A neutral Ge interstitial (Ge$_\text{i}$) in trigonal ordered Ge$_{1.5}$Si$_{1.5}$N$_{4}$ in P31c (28-atom host supercell) was studied in HSE06@PBE, where its theoretical widest gap near the Fermi level equals 2.250 eV and its theoretical gap between filled and empty levels equals 1.847 eV.
Within GGA-PBEsol, Cd-site Cu (Cu$_\text{Cd}$) in γ-H$_{2}$CdO$_{2}$ (1 out of 6) is found to have a lattice constant a of 6.486 Å, a lattice constant b of 9.963 Å, a lattice constant c of 3.343 Å and a change in volume per atom of -3.648 %.
Within SCAN, a neutral Al interstitial (Al$_\text{i}$) in trigonal Ga$_{5}$AlN$_{6}$ in P31m (36-atom host supercell) is found to have a net spin moment of the cell of 0.938 μB and a largest spin moment on one atom of 0.205 μB.
Within r²SCAN, the (11-20) surface of HfWN2 in P-6m2 (7.3 Å film) is found to have a work function of 4.34 eV.
A neutral W-site vacancy (V$_\text{W}$) in orthorhombic TaWN$_{2}$ in Pmm2 (vs. pure elements, 32 atoms/cell) was studied in vdW-DF (remark: doubtful: it includes the strain energy of another functional's geometry), where its formation energy equals -2.84 eV.
Within PET-OMAD-S (machine-learned potential), tetragonal CsPbBr$_{3}$ in I4/mcm is found to have a formation energy of -1.41 eV per atom.
Within AM05, In-site Cd (Cd$_\text{In}$) in orthorhombic InS in Pnnm (1 out of 16) (remark: doubtful: it includes the strain energy of another functional's geometry) is found to have a substitution energy of 1.09 eV.
A neutral S interstitial (S$_\text{i}$) in cubic ordered SrSe$_{0.75}$S$_{0.25}$ in Pm$\bar{3}$m (32-atom host supercell) was studied in r²SCAN, where its theoretical widest gap near the Fermi level equals 2.606 eV and its theoretical gap between filled and empty levels equals 2.606 eV.
The (010) surface of SnGeN2 in Ima2 (7.8 Å film) was studied in PBE0@PBE, where its theoretical smallest direct gap equals 3.184 eV.
Within r²SCAN, a neutral Sb-on-Bi antisite (Sb$_\text{Bi}$) in kyawthuite (BiSbO$_{4}$) in C2/c (vs. pure elements, 36 atoms/cell) is found to have a formation energy of -0.08 eV.
Within GGA-PBEsol, hexagonal ordered MnSb$_{0.5}$As$_{0.5}$ in P$\bar{6}$m2 (remark: doubtful: it includes the strain energy of another functional's geometry) is found to have an energy of mixing from MnSb and MnAs in the P63/mmc structure of 34.12 meV/atom.
Within GGA-PBEsol, rammelsbergite (NiAs2) in Pnnm is found to have a density of states within about 0.4 eV of the Fermi level of 0.368 states/eV per atom.
Within GGA-PBE, tetragonal ordered Sr$_{0.5}$Ca$_{0.5}$Pb$_{3}$ in P4/mmm is found to have a volume of 31.4 Å³ per atom.
Within PET-MAD-S 1.6 (machine-learned potential), a 2D sheet of stage-2 lithiated graphite (LiC$_{12}$) (2 layers thick) (remark: doubtful: it includes the strain energy of another functional's geometry) is found to have a cleavage energy of 0.23 J/m².
Within optB88-vdW, trigonal GaAlNAs in P3m1 is found to have a density of states within about 0.4 eV of the Fermi level of 0.111 states/eV per atom.
Sb substituting for S in cinnabar (HgS) in P3221 (1 in 12) was studied in r²SCAN, where its theoretical widest gap near the Fermi level equals 0.607 eV and its theoretical gap between filled and empty levels equals 0.478 eV. As measured, undoped HgS (cinnabar (alpha), P3121) has a band gap of 2.1 eV (direct).